[LDA] paraelectric thiourea (CH₄N₂S), at 4 GPa: calculated Eg = 2.91 eV
[rVV10] TaWSSe₃ (P3̄m1), at 2 GPa: mean atomic volume = 20.6 Å³ per atom
[HISS] La₂Lu₂SiGeO (I4mm): density of states N(E) averaged over approximately EF ± 0.4 eV = 0.580 states/eV per atom
[HSE06] TaGaF3 (Pm-3m), on the lattice of VGaF3 (remark: doubtful: a missing or small moment may come from starting with too little spin, or none): calculated Eg = 0.00 eV